takedaite (calcium orthoborate)
functional: r²SCAN
dimensionless Fröhlich hole–LO-phonon coupling strength: 5.4
Frohlich parameter (electron): 2.6